NaGaSnS4 (I-4) was studied in r2SCAN meta-GGA, where its static relative permittivity equals 7.6.
ilmenite-type ZnTiO3 (R-3) (+0.75% uniaxial strain along [0001]) was studied in r2SCAN+D3(BJ)-ATM, where its cell volume per atom equals 10.3 A^3/atom.
Within HSE06 hybrid DFT, HfCu2Al (Fm-3m) (at the lattice parameters of TiCu2Al) is found to have a density of electronic states g(E) within roughly 0.2 eV on either side of the Fermi level of 0.226 states/eV per atom and a mean Fermi velocity ⟨vF⟩ of 9.785 10⁵ m/s.
CuAu-I-type PtMn ((110) in-plane biaxial strain of +2.25%) was studied in r2SCAN meta-GGA, where its ε⊥ (normal to the (110) plane) equals -2.336 %.